According to r2SCAN, Co5RhGa6 in Cmmm has a local magnetic moment on Rh of -0.06 μB. At the r2SCAN level, YbCmO₄ in R3̄m, rhombohedral shows a local magnetic moment on Yb of -0.96 μB and a Cm magnetic moment of 5.51 μB. At the r2SCAN level, Co2Ni2Pt3 in C2/m shows a local magnetic moment on Co of 2.15 μB and a local magnetic moment on Ni of 0.87 μB. At the r2SCAN level, Sr₄Cu in I4/m, tetragonal shows a local magnetic moment on Cu of 0.04 μB. According to r2SCAN, Rh₂TaSn in I4/mmm, tetragonal has a local magnetic moment on Rh of 0.16 μB and a local magnetic moment on Ta of 0.10 μB. According to r2SCAN, YSc₂Se in Cmcm, orthorhombic has a local magnetic moment on Y of 0.11 μB and a local magnetic moment on Sc of 0.17 μB. At the r2SCAN level, CoNiZnSn in F4̄3m, cubic shows a local magnetic moment on Co of 1.33 μB and a local magnetic moment on Ni of 0.28 μB. According to r2SCAN, Ba₂ZrIrO₆ in Fm3̄m, cubic has a local magnetic moment on Ir of 0.46 μB and a local magnetic moment on O of 0.07 μB.